Simulation summary

tBuOH adsorbed on Ru(0001), with a full layer of H in fcc hollows, coverage 0.99 per nm², intact by r2SCAN+rVV10 -> shortest nonbonded distance from adsorbate O to surface Ru 3.11 Å